{"formula": "SrMg7Al5 intermetallic", "sg": "#8", "case": "He_i^{0}, 26 atoms/cell", "xc": "r2SCAN meta-GGA", "density of states within about 0.4 eV of the Fermi level [states/eV per atom]": 0.361}
{"formula": "calcium magnesium manganese selenide CaMg2MnSe4", "sg": "#69", "case": "As_Se (next to 1 Ca, 4 Mg and 1 Mn), sublattice concentration 1/16", "xc": "PBEsol+DMFT", "largest lasting moment of a d shell in the paramagnet [μB]": 4.799, "largest instantaneous moment of a d shell [μB]": 4.819}